Computed values

* Sn_Ga defect near the interface between amorphous Al2O3 and the amorphous InGa3Zn2O8 beneath it, 0.7 angstroms inside the InGa3Zn2O8 (amorphous) from interface 1: TASK (remark: one site in one model; shallow levels aren't counted; includes a wider rearrangement of the stack) equilibrium trap charge state with EF at Ev of a-InGa3Zn2O8 1 e, defect charge state with the Fermi level at the conduction band edge of amorphous InGa3Zn2O8 -1 e